Calculated properties

DFT (PBEsol) predicts that Y-substituted polar orthorhombic Hf$_{0.25}$Zr$_{0.75}$O$_{2}$ with Y on 6.25% of cation sites and 1.56% of the O sites vacant to compensate it (fully relaxed, one Zr$_{23}$Hf$_{7}$Y$_{2}$O$_{63}$ special quasirandom structure (SQS), single-domain, x_1 along the long axis and x_3 along P, with P referenced to fluorite) (remark: not checked against measurements) has a C$_{11}$ of 353 GPa, a C$_{22}$ of 366 GPa, a C$_{33}$ of 361 GPa, a C$_{23}$ of 124 GPa, a C$_{13}$ of 114 GPa and a C$_{12}$ of 145 GPa.
r²SCAN+rVV10 predicts that the reaction O-Fe(C5H5)* + NH3 → O-Fe(NH2)* + CpH (co-reactant's ligand exchange; following O-H* + FeCp2 → O-Fe(C5H5)* + CpH; the grafted Fe is bonded to one O and one OH of the surface) on α-cristobalite SiO$_{2}$(101) with single silanols (one OH per surface Si) at 4.9 per nm² (1.63 nm² slab cell) has a d(H–C) at the TS (bond formed) of 1.27 Å, a d(Fe–N) at the TS (bond formed) of 1.99 Å, a TS bond length of the N–H bond that is cleaved of 1.57 Å, a TS bond length r(Fe–C), shortest of 5 bonds broken in the reaction of 2.22 Å, a length of the longest of 5 scissile Fe–C bonds in the TS geometry of 2.92 Å and a lower-bound estimate of the transition structure's imaginary frequency of 863 cm^-1.
HSE06 on r²SCAN geometries gives an O atom (bonded to 3 In; 3.48 Å from the defect) at interstitial H (charge -1; as a hydroxyl; nearest metals In at 2.5 Å, In at 2.6 Å, In at 2.8 Å, In at 2.8 Å and In at 3.0 Å) in a-In$_{2}$O$_{3}$ (remark: such values missed their lab check; a learned potential made the glass; it may ionize in a larger cell; metals trap two of the electrons, and in HSE06 such forms are almost never as stable as charge +1; includes a lasting rearrangement of the glass) a ¹⁷O quadrupolar coupling constant C_Q of 1.86 MHz.
harmonic transition-state theory on optB88-vdW//rev-vdW-DF2 predicts that the reaction MoCp2Cl2* + B* → MoCp2Cl* + BCl* on Mo(110) (remark: the same calculation in rev-vdW-DF2 missed its lab check on barriers; the barrier may be far too high, as the path may not begin at the reactant's lowest pose) has a common logarithm of the rate constant of the forward reaction in s⁻¹ per site, at 200 °C and unit coverages of -2.8, a common logarithm of the rate constant of the forward reaction in s⁻¹ per site, at 300 °C and unit coverages of 0.0 and a common logarithm of the rate constant of the forward reaction in s⁻¹ per site, at 400 °C and unit coverages of 2.0.
LAK on r²SCAN geometries gives SnO$_{2}$:As (P42/mnm, 2.08% of Sn sites, [As] = 5.7×10²⁰ cm⁻³) (neutral dopants in a periodic supercell, undoped r2SCAN lattice parameters, without SOC) (remark: not checked against measurements) a rigid-band E$_{F}$ − E$_{CBM}$ of the pure host at equal electron concentration of 0.861 eV and a Fermi-level density of states N(E$_{F}$) for the same number of electrons in rigid host bands of 1.2e+21 per eV per cm³.
r2SCAN meta-GGA predicts that an O atom (bonded to 3 In; to 4 In without the defect; 2.52 Å from the defect) at interstitial H (charge -1; as H on metal; nearest metals Ga at 1.6 Å, In at 2.5 Å, In at 2.8 Å, In at 3.0 Å and Ga at 3.2 Å) in a-InGaO (In:Ga = 2:1) (remark: not checked against measurements; a learned potential made the glass; usually not the lowest form at this charge; without the cell's charged background, about 0.2 eV higher per unit of positive charge; with the core hole its sign may differ) has an O 1s binding energy shift in the initial-state approximation, relative to the O mean in the pristine film of -0.34 eV and an initial-state ΔBE(O 1s) vs. the same atom without the defect of -0.32 eV.
TASK predicts that a near-interface Ge dangling bond backed by three Ge, GeO$_{2}$ on Ge(110) (d$_{int}$ = 0.7 Å (in Ge, from interface #2)) (remark: one site in one model; the same calculation in HSE06 failed its lab check on Si and SiC) has a Fermi energy relative to the Ge VBM at which charge states 0 and -1 are equally stable of 0.07 eV.
RPBE-D3//r²SCAN+rVV10 gives GaMe3 adsorbed on Si(100)-(2×1), with one Br on each dimer atom (coverage 0.85 per nm², intact) (remark: not checked against measurements; at best metastable, as a reacted form is lower in r2SCAN+rVV10) an adsorption energy, negative when adsorption is favourable of -0.37 eV.
r²SCAN molecular dynamics gives the recoil ejection of O from the surface of TiN(100) slab, bare before N was replaced by 2 O at 8.4 per nm² (O atom 0.21 Å below the topmost atom, with 3 O-Ti bonds to the surface, 11.51 eV recoil along the outward surface normal, 0.71 nm² cell, 0 K, single trajectory) a potential energy gained by the system at time 48.95 fs of 9.20 eV and a potential energy gained by the system at time 63.02 fs of 9.28 eV.
r2SCAN meta-GGA gives an O atom (bonded to 3 In and 1 Zn; 2.80 Å from the defect) at an O vacancy with one H 2.6 Å away (charge -1; as H on metal; the missing O was bonded to 3 In; the metals nearest to the vacant site are In at 1.7 Å, In at 1.8 Å, In at 2.3 Å, In at 3.1 Å and Ga at 3.4 Å) in a-InGaZnO (In:Ga:Zn = 2:1:1) (remark: not checked against measurements; a learned potential made the glass; it may ionize in a larger cell; metals trap two of the electrons, and in HSE06 such forms are almost never as stable as charge +1; without the cell's charged background, about 0.2 eV higher per unit of positive charge; with the core hole its sign may differ) an O 1s binding energy shift in the initial-state approximation, relative to the O mean in the pristine film of -0.62 eV and an initial-state ΔBE(O 1s) vs. the same atom without the defect of -0.45 eV.
DD-r²SCAN gives iridium at the tin position (IrSn) in rutile stannic oxide (No. 136) (ground-state configuration in each charge state) (remark: not checked against measurements) a V$_{rel}$ (q = 0) of -3.6 Å^3.
DD-r²SCAN predicts that gallium at the magnesium position (GaMg) in magnesia (total spin moment of 1 μB in the 0 charge state and 0 μB in the -1 charge state) (remark: one charge is never the lowest (negative U)) has a total mass-weighted distortion ΔQ (0/-1) of 1.51 amu^½ Å and a ΔR$_{max}$ between charge states 0 and -1 of 0.14 Å.
r2SCAN meta-GGA predicts that the hafnium–hafnium complex (HfAl–HfAl) in α-aluminium oxide (ground-state configuration in each charge state) (remark: the spin is unsure; its two charges lie on unlike sites or axes; not checked against measurements) has a trap level E$_{t}$ − E$_{v}$ (1+/0) of 5.28 eV, a pressure coefficient of ε(+1/0) − E$_{V}$ of 13 meV/GPa and a pressure derivative of the (+1/0) level depth below the conduction-band minimum of 37 meV/GPa.
optB88-vdW on rev-vdW-DF2 geometries gives an ordered monolayer of the phosphonic acid C12H27O3P (R-PO(OH)2 → RPO3* + H2, R = dodecyl) on bare Al(111) (4.84 molecules per nm², 1 per cell) (remark: not checked against measurements; a thicker slab binds a little more weakly; the molecules pull a cation off the surface, and may etch it) a grafting energy per molecule from the vapour onto the ungrafted surface (favourable when negative) of -5.68 eV.
rev-vdW-DF2 on r²SCAN+rVV10 geometries predicts that the reaction Mg-O + H2 → Mg-H + H-O of one molecule with one Mg-O bond in amorphous MgSiO3 (at one 2.02 Å bond picked for a low product, with the attacked Mg bonded to 5 O, and the leaving O to 1 Si and 2 Mg at angles of 91° and 137° to the bond) (remark: not checked against measurements; a learned potential made the glass; other bonds change too; the search is unsure in glasses with a metal; counted from a lower form of the glass) has a reactant complex energy with respect to the isolated molecule and the empty glass of 0.06 eV.
rev-vdW-DF2 gives a bilayer of GaSe-type Ga2SeTe (Se-Ga-Ga-Te from the bottom) sliding from AbbA BccB to AbbA CaaC stacking (stacking listed bottom to top, anions in uppercase) (remark: not checked against measurements; sensitive to the choice of valence shells) an interlayer binding energy (in AbbA BccB stacking) of 16.01 meV/Å², a sliding barrier (out of AbbA BccB stacking) of 20.72 meV per unit cell, a sliding barrier per area (out of AbbA BccB stacking) of 1.537 meV/Å², a sliding barrier (out of AbbA CaaC stacking) of 13.47 meV per unit cell and a peak interlayer shear stress (out of AbbA BccB stacking) of 327 MPa.
PBEsol on r²SCAN geometries predicts that vacancy-assisted nickel migration in rhodium aluminide (No. 221) (Rh sublattice, paired with V_Rh, rich limits at the elemental references or the onset of spontaneous vacancy formation, other compounds not considered) (remark: the same calculation in r2SCAN missed its lab check; an upper bound; diffusion in real samples may be far faster) has a Rh-rich activation energy for diffusion via equilibrium vacancies of 5.33 eV and an Al-rich activation energy for diffusion via equilibrium vacancies of 3.39 eV.
r2SCAN meta-GGA gives cleavage along a (111) plane doped with Ru at Ir sites in iridium (No. 225) (Ru areal density 3.91 nm⁻², i.e. 1 per 4 in-plane primitive cells, uncharged cell, interlayer spacing 2.22 Å at the cut) (remark: may be of another magnetic state) a rigid separation energy in the large-separation limit of 5.320 J m-2.
PBEsol on HSE06 geometries predicts that the titanium–hydrogen complex (Ti$_{\mathrm{Hf}}$–H$_{\mathrm{i}}$) in ferroelectric orthorhombic hafnium dioxide (charge +2, spin 1/2, about C1 symmetry, nucleus: Ti with 7 O at 1.89 to 2.43 Å and 1 H at 2.33 Å, part of the defect, 2.07 Å from the atom with the most spin) (remark: transition-metal guests' couplings missed their lab check; much of the isotropic part may be the PAW potential's error; the electron may be partly the host's own; the orbital term is left out, and may be large) has an isotropic hyperfine parameter a for ⁴⁷Ti of 3.49 MHz.
rev-vdW-DF2 gives SiH$_{3}$Cl on Co/Si-terminated CoSi(100) + 3.2 Me-amd/nm² precoverage (1.56 nm² cell, Me-amd: N,N'-dimethylacetamidinate) (remark: the surface itself rearranges; the layer rearranges into a higher form than its reference, and a lower one may exist; it may split as it lands; the layer has a lower arrangement that the search missed) a closest Si(ads)–Co(surf) contact of 2.26 Å, a shortest adsorbate-surface Si-Si bond length of 2.85 Å, a closest H(ads)–Co(surf) contact of 1.52 Å, a d$_{max}$(Si-H) within the adsorbate of 1.78 Å and an internal Si-Cl bond length of the adsorbate of 2.18 Å.
r2SCAN meta-GGA predicts that B at a vacancy trap on the Nb sublattice of niobium(IV) carbide (No. 225) (B adjacent to 3 C) has a partial charge on boron from Bader analysis of 1.75 e and a QTAIM atomic basin volume of B of 3.4 Å^3.
ωB97X-D3(BJ) predicts that the reactant complex (RC) for the ligand-exchange reaction AlH(CH$_{3}$)$_{2}$ + BBr$_{3}$ → AlH(CH$_{3}$)Br + BBr$_{2}$CH$_{3}$ in the gas phase (in the singlet electronic state) has an entropy change from the isolated reactants at 298 K and 1 bar of -168.2 J/(mol K), an internuclear distance R(Al–B) of the additional bond between the two reactant fragments of 2.52 Å, a bond order (Mayer) of the additional Al···B bonding interaction between the reactants of 0.14, an internuclear distance R(H–B) of the additional bond between the two reactant fragments of 1.25 Å, a bond order (Mayer) of the additional H···B bonding interaction between the reactants of 0.63 and a Σq_Hirshfeld (atoms of reactant 1) of 0.15 e.
HSE06 hybrid DFT predicts that the Si vacancy (V_Si) near the SiO$_{2}$/4H-SiC(11$\bar{2}$0) interface (interface 1, site 0.7 Å inside 4H-SiC, with 3 C and 1 O nearest neighbours bonded) (remark: one site in one model; the defect moves or rebonds away from this site; includes a wider rearrangement of the stack; its rebonding leaves an atom further out short of a bond; this method missed its lab check) has a thermodynamic transition level ε(+1/-1) relative to the 4H-SiC valence band maximum of 2.95 eV, a (+1/-1) level below E$_{C}$ of 4H-SiC of 0.19 eV, a thermodynamic transition level ε(+1/-1) relative to the valence band maximum of amorphous SiO$_{2}$ of 5.35 eV and an E$_{C}$ − E$_{t}$ (+1/-1, a-SiO$_{2}$) of 2.12 eV.
r²SCAN+rVV10 predicts that Nb_3/1T-SnS$_{2}$ (monolayer) (lowest-energy configuration found, surface reaction allowed) (remark: this method missed its lab check; it reacts with the surface, and a lower structure may well be missing) has a binding energy per atom relative to isolated adatoms (positive = bound) of 1.20 eV, an E/atom above the bulk metal of -0.21 eV and an E$_{b}$ = (E$_{slab}$ + n E$_{atom}$ − E$_{cluster}$/slab)/n of 6.97 eV.